Computed values

crystal; case; method; remark; ²³Na isotropic hyperfine coupling constant [MHz]; axial component (A∥ − A_iso)/2 of the sodium-23 hyperfine tensor [MHz]
m-hafnia; sodium on the hafnium site, charge -2, spin 1/2, about C1 symmetry, nucleus: Na with 7 O at 2.20 to 2.45 Å, part of the defect, 2.36 Å from the atom with the most spin; r²SCAN on HSE06 geometries; "this charge is never the stable one; the isotropic part lacks core polarization"; 1.84; 3.32
gallium(III) nitride (GaN); sodium on the gallium site, charge -1, spin 1/2, about Cs symmetry, nucleus: Na with 4 N at 2.19 to 2.26 Å, part of the defect, 2.26 Å from the atom with the most spin; hybrid DFT (HSE06); the isotropic part lacks core polarization; -7.92; 10.7